Simulation summary

Compound  Space group  System  Method  Remark  Result
BaGaBi2  #63  -  r²SCAN+rVV10  with most of the surface rearranged  area-weighted mean surface energy from the Wulff construction 0.40 J/m^2; area fraction of the dominant facet family in the Wulff shape 35 %; Wulff shape flatness 1.31; elongation of the Wulff polyhedron 1.29; sphericity (Wulff construction) 0.91; formation energy of a 5 nm nanoparticle -0.409 eV/atom
Zr3Si2  #127  -  DFT-PBEsol  -  area-weighted mean surface energy from the Wulff construction 2.165 J/m^2; area fraction of the dominant facet family in the Wulff shape 37 %; Wulff shape flatness 1.04; elongation of the Wulff polyhedron 1; sphericity (Wulff construction) 0.96; formation energy of a 5 nm nanoparticle -0.655 eV/atom
Ti2Ge  P63/mmc  -  r²SCAN+rVV10  -  area-weighted mean surface energy from the Wulff construction 2.01 J/m^2; area fraction of the dominant facet family in the Wulff shape 46 %; Wulff shape flatness 1.041; elongation of the Wulff polyhedron 1; sphericity (Wulff construction) 0.94; formation energy of a 5 nm nanoparticle -0.384 eV/atom
MoMn3Ni12  #229  -  DFT-r2SCAN  -  area-weighted mean surface energy from the Wulff construction 2.40 J/m^2; Wulff shape flatness 1; elongation of the Wulff polyhedron 1; sphericity (Wulff construction) 0.96; formation energy of a 5 nm nanoparticle 0.062 eV/atom
Sc2O  #164  -  DFT-r2SCAN  -  area-weighted mean surface energy from the Wulff construction 1.21 J/m^2; area fraction of the dominant facet family in the Wulff shape 66 %; Wulff shape flatness 1; elongation of the Wulff polyhedron 1.13; sphericity (Wulff construction) 0.91; formation energy of a 5 nm nanoparticle -1.961 eV/atom
Y3Rh5Ga2  R-3m  -  DFT-r2SCAN  -  area-weighted mean surface energy from the Wulff construction 1.65 J/m^2; area fraction of the dominant facet family in the Wulff shape 22 %; Wulff shape flatness 1; elongation of the Wulff polyhedron 1.02; sphericity (Wulff construction) 0.97; formation energy of a 5 nm nanoparticle -0.674 eV/atom
Mn5Fe  #12  -  DFT-r2SCAN  -  area-weighted mean surface energy from the Wulff construction 1.79 J/m^2; Wulff shape flatness 1.04; elongation of the Wulff polyhedron 1; formation energy of a 5 nm nanoparticle 0.214 eV/atom
LaIr2Ga2  #129  face: (0 0 1)  DFT-PBEsol  -  area-weighted mean surface energy from the Wulff construction 1.45 J/m^2; area fraction of the dominant facet family in the Wulff shape 49 %; Wulff shape flatness 1; elongation of the Wulff polyhedron 1.03; sphericity (Wulff construction) 0.95; formation energy of a 5 nm nanoparticle -0.494 eV/atom
PbTi2O6  #60  -  DFT-r2SCAN  -  area-weighted mean surface energy from the Wulff construction 1.032 J/m^2; area fraction of the dominant facet family in the Wulff shape 43 %; Wulff shape flatness 1.04; elongation of the Wulff polyhedron 1.05; sphericity (Wulff construction) 0.94; formation energy of a 5 nm nanoparticle -2.434 eV/atom
Ti16C5N3  #166  -  DFT-r2SCAN  -  area-weighted mean surface energy from the Wulff construction 2.069 J/m^2; Wulff shape flatness 1; elongation of the Wulff polyhedron 1.03; formation energy of a 5 nm nanoparticle -0.756 eV/atom
Ca3SnTe4  P4/mmm  -  DFT-PBEsol  -  area-weighted mean surface energy from the Wulff construction 0.315 J/m^2; area fraction of the dominant facet family in the Wulff shape 65 %; Wulff shape flatness 1.07; elongation of the Wulff polyhedron 1; sphericity (Wulff construction) 0.81; formation energy of a 5 nm nanoparticle -1.213 eV/atom
Gd3InO6  #206  -  DFT-r2SCAN  -  area-weighted mean surface energy from the Wulff construction 0.92 J/m^2; Wulff shape flatness 1; elongation of the Wulff polyhedron 1; formation energy of a 5 nm nanoparticle -3.090 eV/atom
HfTi5C3  #12  -  DFT-r2SCAN  -  area-weighted mean surface energy from the Wulff construction 2.155 J/m^2; Wulff shape flatness 1.01; elongation of the Wulff polyhedron 1; sphericity (Wulff construction) 0.87; formation energy of a 5 nm nanoparticle -0.482 eV/atom
CaLa4N4  #87  face: (0 0 1)  r²SCAN+rVV10  -  area-weighted mean surface energy from the Wulff construction 0.85 J/m^2; area fraction of the dominant facet family in the Wulff shape 32 %; Wulff shape flatness 1.08; elongation of the Wulff polyhedron 1; sphericity (Wulff construction) 0.93; formation energy of a 5 nm nanoparticle -1.243 eV/atom
Nb2S  #129  -  DFT-r2SCAN  -  area-weighted mean surface energy from the Wulff construction 0.303 J/m^2; area fraction of the dominant facet family in the Wulff shape 84 %; Wulff shape flatness 11.80; elongation of the Wulff polyhedron 1; sphericity (Wulff construction) 0.41
Pt7Ag4  #166  -  DFT-r2SCAN  -  area-weighted mean surface energy from the Wulff construction 1.426 J/m^2; area fraction of the dominant facet family in the Wulff shape 43 %; Wulff shape flatness 1.08; elongation of the Wulff polyhedron 1; sphericity (Wulff construction) 0.91; formation energy of a 5 nm nanoparticle 0.136 eV/atom